Computed values

Task: estimate the GW (G₀W₀@r²SCAN) result for Ga2Mg3O8Sn [Cm, #8].
Answer: computed maximum gap around the Fermi energy 4.591 eV and computed energy gap between occupied and unoccupied states 4.591 eV

Q: What does DFT (r2SCAN) give for the (100) surface of In3NP2 [Imm2] (7.9 Å film)?
A: The average nearest-neighbour interatomic distance is 2.257 angstrom, the film thickness (nucleus to nucleus) is 6.713 angstrom and the shortest interatomic contact is 2.071 angstrom.

Task: estimate the SevenNet-0 (machine-learned potential) result for the (001) surface plane of FO3PSr [P21/c, #14] (6.9 Å thick film).
Answer: surface energy 0.26 J/m²

Q: What does DFT (r2SCAN) give for AuCl6CuRb2 [I4/mmm, #139]?
A: The V/N is 26.6 A^3/atom.

Q: What does DFT (r2SCAN) give for FeHf2PdSb2 [I-42d, #122]?
A: The average electron effective mass is 0.91 m0.

Task: estimate the BEEF-vdW result for Ta_Zr (15-fold site) in Ge3Zr5 [P63/mcm, #193] (1 out of 20).
Answer: density of states N(E) averaged over approximately EF ± 0.4 eV 0.592 states/eV per atom

Q: What does DFT (r2SCAN) give for a neutral Ga vacancy in BaPd3Ga2 [P6/mmm] (36-atom cell, from the pure elements)?
A: The defect formation enthalpy ΔHf is 1.65 eV.

Task: estimate the hybrid DFT (HSE06) result for the (110) surface plane of Cu4ScY5 [P4/mmm, #123] (4.8 Å thick film).
Answer: computed bandgap 0.00 eV

Task: estimate the SevenNet-0 (machine-learned potential) result for Al3CoHfNi2Zr2 [Amm2, #38] (remark: doubtful: it relaxed to a cell whose proportions differ from the given one's by over 8%).
Answer: heat of formation -0.63 eV atom⁻¹

Q: What does DFT (r2SCAN) give for neutral In_Pd (site 4 of 5) in InPd12Sb3 [P4/mmm, #123] (32-atom supercell)?
A: The density of states N(E) averaged over approximately EF ± 0.4 eV is 0.506 states/eV per atom.

Task: estimate the DFT (LDA) result for Y3In3Se2S4 [P1] (remark: doubtful).
Answer: average electron effective mass 0.39 m0

Task: estimate the hybrid DFT (HSE06) result for BiLa2O8Sb [I-4, #82].
Answer: heat of formation -2.23 eV atom⁻¹